crystal & symmetry & case & functional & remark & result \\
\hline
Ni4Ga3Ge4 & R-3m & interstitial H & r²SCAN & in a cell of 33 atoms & binding energy (BE) of one additional H atom -0.92 eV; relaxation volume of one H interstitial 4.0 Å³ \\
ordered Na$_{0.25}$Li$_{0.75}$MgSb & P$\bar{4}$3m, cubic & hydrogen interstitial (H$_\text{i}$) & r2SCAN+rVV10 & - & binding energy (BE) of one additional H atom -1.51 eV; relaxation volume of one H interstitial 11.7 Å³; H-induced change in net cell magnetic moment (one atom added) 0.89 μB \\
Hf$_{3}$ScN$_{4}$ & Pm$\bar{3}$m, cubic & hydrogen interstitial (H$_\text{i}$) & r²SCAN & - & binding energy (BE) of one additional H atom -1.53 eV; relaxation volume of one H interstitial 3.3 Å³; H-induced change in net cell magnetic moment (one atom added) 0.00 μB \\
Al$_{2}$CuNi & Fm$\bar{3}$m, cubic & hydrogen interstitial (H$_\text{i}$) & r²SCAN & - & binding energy (BE) of one additional H atom -1.02 eV; relaxation volume of one H interstitial 3.5 Å³; H-induced change in net cell magnetic moment (one atom added) 0.00 μB \\
Cu$_{2}$HfSi$_{2}$ & I4/mmm, tetragonal & hydrogen interstitial (H$_\text{i}$) & r²SCAN & - & binding energy (BE) of one additional H atom -1.60 eV; relaxation volume of one H interstitial 5.3 Å³ \\
Be$_{2}$CuPt & P2$_{1}$, monoclinic & hydrogen interstitial (H$_\text{i}$) & r²SCAN & in a cell of 16 atoms & binding energy (BE) of one additional H atom -0.56 eV; relaxation volume of one H interstitial 3.3 Å³ \\
AlVB$_{4}$ & Cmcm, orthorhombic & hydrogen interstitial (H$_\text{i}$) & r²SCAN & in a cell of 24 atoms & binding energy (BE) of one additional H atom -2.01 eV; relaxation volume of one H interstitial 2.9 Å³ \\
ZrIn$_{7}$Lu$_{27}$N$_{35}$ & P3, trigonal & hydrogen interstitial (H$_\text{i}$) & r²SCAN & - & binding energy (BE) of one additional H atom -0.36 eV; relaxation volume of one H interstitial 0.0 Å³; H-induced change in net cell magnetic moment (one atom added) 0.00 μB \\
W$_{2}$HfB$_{4}$ & Immm, orthorhombic & hydrogen interstitial (H$_\text{i}$) & r²SCAN & in a cell of 28 atoms & binding energy (BE) of one additional H atom -1.55 eV; relaxation volume of one H interstitial 3.2 Å³ \\
Mn2Rh3Bi & P4/nmm & interstitial H & r²SCAN & - & binding energy (BE) of one additional H atom -0.31 eV; relaxation volume of one H interstitial 4.8 Å³; H-induced change in net cell magnetic moment (one atom added) 0.80 μB; decrease in total magnetic moment on adding one H atom -0.80 μB \\
In$_{2}$PtLi & Fm$\bar{3}$m, cubic & hydrogen interstitial (H$_\text{i}$) & r2SCAN+rVV10 & - & binding energy (BE) of one additional H atom -0.91 eV; relaxation volume of one H interstitial 7.6 Å³; H-induced change in net cell magnetic moment (one atom added) 0.00 μB \\
L12 CoNi3 & Pm-3m & interstitial H & r²SCAN & - & binding energy (BE) of one additional H atom -0.22 eV; relaxation volume of one H interstitial 2.4 Å³; H-induced change in net cell magnetic moment (one atom added) -0.41 μB; decrease in total magnetic moment on adding one H atom 0.41 μB \\